## RbKAu2SeS (Amm2)
TPSSh results
computed band gap E_g: 2.6 eV

## GeC (Iba2)
r2SCAN results
computed band gap E_g: 0.3 eV

## rhombohedral Al4C3, under uniaxial strain of -1% in the [1-100] direction
TPSS results
computed band gap E_g: 1.2 eV
experimental value: unstrained Al4C3 (R-3m): band gap = 3.0 eV (approximate value)

## ZrGeO4 (Cmmm), +1.5% biaxial strain in the (001) plane
PBEsol results
computed band gap E_g: 1.3 eV

## HfTi2O6 (P-31m)
HSE06 results
computed band gap E_g: 4.2 eV

## NaAlPoTe (Ima2)
M06-HF results
computed band gap E_g: 6.3 eV

## HgIn4As4S (R3m)
HSE06 results
computed band gap E_g: 0.3 eV

## CuHg2GaS4 (I-42m)
HSE06 results
computed band gap E_g: 1.1 eV

## cubic InN, under 5 GPa pressure
LAK results
computed band gap E_g: 0.2 eV
experimental value: InN (zincblende, F-43m) at ambient pressure: band gap = 0.61 eV (direct)

## RhCu2Zn3 (P4/mmm)
HISS results
computed band gap E_g: 0.0 eV

## GaN (R3m)
PBE0+SOC results
computed band gap E_g: 3.8 eV
experimental value: GaN (P63mc): band gap = 3.4 eV (bulk)

## Ti3ReNi2 (P4/mmm), under uniaxial strain of +1.5% in the [100] direction
HSE06 results
computed band gap E_g: 0.0 eV

## Pb3Bi2Se6 (R-3m)
HSE06 results
computed band gap E_g: 0.9 eV

## BeTe (P4_2/mnm)
PBE0 results
computed band gap E_g: 3.4 eV
experimental value: BeTe (F-43m): band gap = 2.8 eV

## CaMgS2 (P4/mmm), (001)-plane biaxial strain: +3.6%, cell clamped out of plane
LC-ωPBE results
computed band gap E_g: 7.9 eV

## epsilon-Bi2O3, (100) in-plane biaxial strain of -1.5%
HSE06 results
computed band gap E_g: 3.1 eV
experimental value: unstrained Bi2O3 (P21/c): band gap = 2.8 eV (approximate)